At the r²SCAN level, GdO8TlW2 (C2/c) shows an average Bader charge of Tl of 0.85 e, an average Bader charge of Gd of 2.27 e, an average Bader charge of W of 3.07 e and an average Bader charge of O of -1.16 e.
At the r²SCAN level, AlIr2LaTi (I-4m2) shows a product of resistivity and electron mean free path along the least favourable axis of 24.3 ×10⁻¹⁶ Ω m².
According to r2SCAN+U, Ba4Y2Cu6NiO15 (Cm) has a magnetisation μ0M of 0.011 T and a Fermi-level spin polarization of -6 %.
According to r²SCAN, Ta2Al3 (Fdd2) has a position of the reflectivity dip of 480 nm and a reflectivity at the dip wavelength of 45 %.
According to r2SCAN shifted to the HSE06 gap, AgBaF4 (I4/mcm) has a n(0) of 1.60, a high-frequency dielectric constant of 2.55, a real part of the complex refractive index at 589 nm of 1.63, a long-wavelength birefringence of 0.060, a refractive-index anisotropy at 589 nm of 0.078 and an Abbe number Vd of 21.
At the r²SCAN level, Ag3BiPd4 (I4/mmm) shows a n(Bi 6p) per atom summed over filled states of 3.2 and a barycentre of the filled part of the Bi 6p band referenced to the Fermi energy of -4.24 eV.
At the r²SCAN level, Ca2Zn2In (Immm) shows an ε″ (interband, 0.5 eV) of 27, an ε″ (interband, 0.75 eV) of 23, an ε″ (interband, 1 eV) of 45, an ε″ (interband, 1.25 eV) of 42, an ε″ (interband, 1.5 eV) of 31 and an ε″ (interband, 2 eV) of 13.
At the r2SCAN+U level, FeLiO6Sm2 (R-3) shows a formation energy of -2.7 eV/atom.
At the r²SCAN level, IrRuSi2Sr2 (P-4m2) shows a product of resistivity and electron mean free path along the least favourable axis of 28.7 ×10⁻¹⁶ Ω m² and a spin polarisation of the current of 50 %.
At the r²SCAN level, C5Ca4Rh3 (C2/m) shows an ε″ (interband, 3 eV) of 9.5 and an ε″ (interband, 5 eV) of 4.5.
According to r²SCAN, RhPd2Cu (R3m) has an ε1 at 633 nm of -14 and an ε2 at 633 nm of 23.
According to r²SCAN, La2P4YZr (P2/m) has an ε″ (interband, 0.5 eV) of 1.8, an ε″ (interband, 0.75 eV) of 1.3, an ε″ (interband, 1 eV) of 0.60, an ε″ (interband, 1.25 eV) of 3.3, an ε″ (interband, 1.5 eV) of 6.5 and an ε″ (interband, 2 eV) of 9.5.
At the r²SCAN level, N2NbTi (P4/mmm) (remark: metallic, and in good metals electrons carry most of the heat) shows a bulk modulus divided by modulus of rigidity of 1.80, a longitudinal sound velocity vL of 8.86 km s⁻¹, a vt of 5.00 km s⁻¹, a Debye velocity of 5.57 km s⁻¹, a θD of 765 K and a minimum lattice contribution to the thermal conductivity of 2.2 W/m·K.
At the r2SCAN+U level, Mg2MnO6Sn (R3) shows a mn* parallel to the (001) plane of 2.7 m0 and a me*[001] of 1.5 m0.
According to r²SCAN, B2CIr2Np (I4/mmm) has a product of resistivity and electron mean free path along the least favourable axis of 15.5 ×10⁻¹⁶ Ω m² and a spin polarisation of the current of 4 %.
According to r²SCAN, CaCu2SiSe4 (I-42m) has a minimum Si–Se interatomic distance of 2.28 Å, a minimum Cu–Se interatomic distance of 2.45 Å and a minimum Ca–Se interatomic distance of 2.87 Å.
According to r²SCAN, In2Pd4Zr3 (P-3m1) has a position of the reflectivity dip of 470 nm and a reflectivity at the dip wavelength of 41 %.
At the r2SCAN+rVV10 level, BiS2Ti (P3m1) shows a hyperbolic spectral bandwidth Δ(ħω) of 0.00 eV and an avg. Im ε_inter for λ from 800 to 2500 nm of 23.
According to r2SCAN+rVV10, ordered Rb0.2K0.8Cl (C2/m) has a Vzz at the Rb nucleus of 1.06 ×10²¹ V/m², a quadrupole asymmetry parameter for rubidium of 0.41, a magnitude of the Rb quadrupole coupling constant of 3.43 MHz and a highest-frequency Rb NQR line of 1.76 MHz.
At the r2SCAN + spin-orbit coupling level, As2BiFeO8 (I-4m2) shows a MAE/V of 0.044 MJ/m³ and an E_MAE of 0.042 meV per magnetic atom.
At the r2SCAN+rVV10 shifted to the HSE06 gap level, BeHg3Te4 (I-42m) shows an ordinary refractive index at 589 nm of 3.96 and an index of refraction along c at a wavelength of 589 nm of 3.85.
At the r²SCAN level, AgMg8Zn2 (C2/m) shows a volume-normalized absorption cross section of a small nanosphere in water (400–700 nm) of 6.9 μm²/μm³ and a volume-normalized absorption cross section of a small nanosphere in water (700–1350 nm) of 2.1 μm²/μm³.
According to r²SCAN, Fe4CoIr (C2/m) has a minimum Fe–Fe interatomic distance of 2.47 Å, a minimum Fe–Co interatomic distance of 2.48 Å and a minimum Fe–Ir interatomic distance of 2.55 Å.
According to r²SCAN, Ag15Ba2Pd2 (R-3m) has a n(Ba 5p) per atom summed over filled states of 6.0, a barycentre of the filled part of the Ba 5p band referenced to the Fermi energy of -13.84 eV, a n(Pd 4d) per atom summed over filled states of 9.6, a barycentre of the filled part of the Pd 4d band referenced to the Fermi energy of -1.99 eV, a n(Ag 4d) per atom summed over filled states of 9.9 and a barycentre of the filled part of the Ag 4d band referenced to the Fermi energy of -4.80 eV.